With r²SCAN+rVV10, we obtain for rhombohedral GaTe (R3m) a distance to the convex hull of 0.0 meV atom⁻¹, an atomization energy per atom of 3.18 eV atom⁻¹, a crystallographic density D_x of 5.40 g/cc and a spin-orbit-corrected formation energy per atom of -0.405 eV atom⁻¹. Measurements on GaTe (C2/m) find a formation enthalpy of -78.8 kJ/mol (298 K, calorimetry). Measurements on GaTe (monoclinic, C2/m) find a density of 5.44 g/cm³. With r²SCAN+SOC, we obtain for holes in skutterudite RhSb3 (remark: The undoped crystal's own electrons and holes change the coefficient by 10 μV/K or more up to 10¹⁸ per cm³ at 300 K, up to 10¹⁹ at 600 K and up to 10¹⁹ at 900 K, and the second set's often at heavier doping and lower temperature too. Those values hang on the gap, and on giving electrons and holes the same relaxation time. HSE06 gives these bands a gap of 0.09 eV) a S (600 K, doping 1e+18 cm⁻³) of 42 μV K⁻¹, a S (600 K, doping 1e+19 cm⁻³) of 84 μV K⁻¹ and a S (600 K, doping 1e+20 cm⁻³) of 55 μV K⁻¹. Calculations on tetragonal HfRh4Zn2Al (P4/mmm) with PBEsol+SOC yield a ħω_max of 39 meV. With r²SCAN+rVV10, we obtain for Fe2SeS (P4mm) (at 600 K) a median heat-carrier MFP of 16 nm, a κ-weighted median phonon speed of 2.1 km/s and a median phonon scattering time for heat-carrying modes of 6.7 ps.